First-principles data

When NiCu2Au5 (P4/mmm, tetragonal) is calculated with r2SCAN, the calculated density is 16.02 g/cm3, the decomposition energy (negative if stable) is 36 meV per atom, the cohesive energy is 3.69 eV/atom and the DOS at the Fermi level is 0.35 per eV per atom.
We ran r2SCAN on Zr3Ni6Al2 (R-3m) and found that its calculated density is 7.13 g/cm3, its decomposition energy (negative if stable) is 79 meV per atom, its cohesive energy is 5.24 eV/atom and its DOS at the Fermi level is 0.63 per eV per atom.
We ran r²SCAN+rVV10 on AsP14S2 (Pc, monoclinic) and found that its calculated density is 2.61 g/cm3, its decomposition energy (negative if stable) is 40 meV per atom and its cohesive energy is 3.47 eV/atom.
When Hf3Ir2ZnSb4 (I-42d, tetragonal) is calculated with r2SCAN, the calculated density is 11.93 g/cm3 and the cohesive energy is 4.98 eV/atom.
When BaCa4Te5 (P63/mmc, hexagonal) is calculated with r²SCAN+rVV10, the calculated density is 4.58 g/cm3, the decomposition energy (negative if stable) is 25 meV per atom and the cohesive energy is 4.30 eV/atom.
When MgPdCd2 (P4/mmm, tetragonal) is calculated with PBEsol, the calculated density is 8.32 g/cm3, the decomposition energy (negative if stable) is 25 meV per atom and the DOS at the Fermi level is 0.30 per eV per atom.
We ran r2SCAN on TiWMn2Fe2Si2 (I-42d, tetragonal) and found that its calculated density is 9.11 g/cm3, its decomposition energy (negative if stable) is 91 meV per atom and its cohesive energy is 5.02 eV/atom.
We ran r²SCAN+rVV10 on sulvanite-type Cu3TaTe4 and found that its calculated density is 7.10 g/cm3, its decomposition energy (negative if stable) is -72 meV per atom and its cohesive energy is 4.11 eV/atom.
When Ag16In15CmSe16S16 (P2, monoclinic) is calculated with r²SCAN+rVV10, the calculated density is 5.47 g/cm3, the decomposition energy (negative if stable) is 27 meV per atom and the cohesive energy is 3.48 eV/atom.
When CsTa10Nb4W12S4 (P4/mmm, tetragonal) is calculated with r2SCAN, the calculated density is 13.54 g/cm3, the decomposition energy (negative if stable) is 38 meV per atom, the cohesive energy is 7.27 eV/atom and the DOS at the Fermi level is 0.60 per eV per atom.
When Sr7MgBi4I4 (Pc, monoclinic) is calculated with r²SCAN+rVV10, the calculated density is 5.23 g/cm3, the decomposition energy (negative if stable) is 26 meV per atom and the cohesive energy is 3.35 eV/atom.
We ran r²SCAN+rVV10 on BiInTe2 (R-3m) and found that its calculated density is 7.33 g/cm3, its decomposition energy (negative if stable) is 44 meV per atom, its cohesive energy is 2.84 eV/atom and its DOS at the Fermi level is 0.03 per eV per atom.
We ran r²SCAN+rVV10 on NaCaSb (P-62m) and found that its calculated density is 3.59 g/cm3, its decomposition energy (negative if stable) is -30 meV per atom and its cohesive energy is 3.00 eV/atom.
We ran r²SCAN+rVV10 on Ba2BeSiO2N2 (Cmc21) and found that its calculated density is 5.42 g/cm3, its decomposition energy (negative if stable) is 97 meV per atom and its cohesive energy is 5.67 eV/atom.
We ran r2SCAN on NaTi4Ta14Re16Bi4 (P4/mmm, tetragonal) and found that its calculated density is 15.44 g/cm3, its decomposition energy (negative if stable) is 23 meV per atom, its cohesive energy is 7.14 eV/atom and its DOS at the Fermi level is 0.21 per eV per atom.
We ran r2SCAN on CsTi3W6Si18N36 (P-6m2) and found that its calculated density is 4.64 g/cm3, its decomposition energy (negative if stable) is 64 meV per atom, its cohesive energy is 6.13 eV/atom and its DOS at the Fermi level is 0.12 per eV per atom.
When YCI (C2/m, monoclinic) is calculated with r²SCAN+D4, the calculated density is 5.07 g/cm3, the decomposition energy (negative if stable) is -13 meV per atom and the DOS at the Fermi level is 0.34 per eV per atom.
When Hf4Ti2TlPbB10 (Pmn21) is calculated with r2SCAN, the calculated density is 10.43 g/cm3, the decomposition energy (negative if stable) is 52 meV per atom, the cohesive energy is 6.53 eV/atom and the DOS at the Fermi level is 0.16 per eV per atom.
We ran r2SCAN on NaLiLa4Co2O12 (P21/c, monoclinic) and found that its calculated density is 6.33 g/cm3, its decomposition energy (negative if stable) is 25 meV per atom and its cohesive energy is 5.63 eV/atom.
We ran r2SCAN on Mg2IrGe (P63/mmc) and found that its calculated density is 7.54 g/cm3, its decomposition energy (negative if stable) is -76 meV per atom, its cohesive energy is 4.13 eV/atom and its DOS at the Fermi level is 0.26 per eV per atom.
We ran revTPSS on Sc2NbAlC2 (P63/mmc, hexagonal) and found that its calculated density is 4.37 g/cm3 and its DOS at the Fermi level is 0.42 per eV per atom.
We ran r2SCAN on Na2Lu4Si9ON16 (Cm, monoclinic) and found that its calculated density is 5.45 g/cm3, its decomposition energy (negative if stable) is 22 meV per atom and its cohesive energy is 5.94 eV/atom.
When Ba2PbO4 (Pbam) is calculated with PBEsol, the calculated density is 7.39 g/cm3 and the decomposition energy (negative if stable) is 44 meV per atom. Experimentally, Ba2PbO4 (tetragonal, I4/mmm) has a density of 7.34 g/cm³.
When Hf8Al2Pb2N5 (P-3m1, trigonal) is calculated with r2SCAN, the calculated density is 11.80 g/cm3, the cohesive energy is 6.36 eV/atom and the DOS at the Fermi level is 0.397 per eV per atom.
We ran r2SCAN on Dy4Be3Al3As9 (P-3m1, trigonal) and found that its calculated density is 5.72 g/cm3 and its decomposition energy (negative if stable) is 147 meV per atom.
We ran r²SCAN+rVV10 on Na2SO4 (Fddd, orthorhombic) and found that its calculated density is 2.79 g/cm3, its decomposition energy (negative if stable) is 8 meV per atom and its cohesive energy is 4.38 eV/atom. In the lab, Na2SO4 (thenardite, Fddd) shows a density of 2.698 g/cm³.
We ran r²SCAN+rVV10 on Cd3Te2Se (Cc, monoclinic) and found that its calculated density is 5.73 g/cm3, its decomposition energy (negative if stable) is 7 meV per atom and its cohesive energy is 2.52 eV/atom.
We ran r2SCAN on Yb2Al47B98 (P6/m, hexagonal) and found that its calculated density is 3.52 g/cm3, its cohesive energy is 5.37 eV/atom and its DOS at the Fermi level is 0.115 per eV per atom.
When CdIn2SnN4 (I-42m, tetragonal) is calculated with r²SCAN+rVV10, the calculated density is 6.93 g/cm3 and the cohesive energy is 3.68 eV/atom.
When As2TeS2 (P21/c, monoclinic) is calculated with r²SCAN+rVV10, the calculated density is 4.38 g/cm3, the decomposition energy (negative if stable) is 9 meV per atom and the cohesive energy is 3.08 eV/atom.
When K3AgSn2O6 (P21, monoclinic) is calculated with r2SCAN, the calculated density is 4.49 g/cm3, the decomposition energy (negative if stable) is 82 meV per atom and the cohesive energy is 3.94 eV/atom.
We ran r2SCAN on CsV7O16 (P-4, tetragonal) and found that its calculated density is 3.67 g/cm3, its decomposition energy (negative if stable) is 46 meV per atom, its cohesive energy is 5.83 eV/atom and its DOS at the Fermi level is 0.20 per eV per atom.